Simulation summary

We ran HSE06 on a Ge dangling bond (backed by two Ge and one O) with P in place of the Ge near the interface of Al2O3 on Ge(001) (0.8 Å into the Ge from interface 1, the upper (001) face of Ge against Al2O3) (remark: one site in one model) and found that its net spin moment (charge state -2) is 0.00 μB, its length of the P atom's shortest bond, to Ge (charge state -2) is 2.301 Å and its intrinsic atomic orbital (IAO) charge of the P atom (charge state -2) is -0.27 e.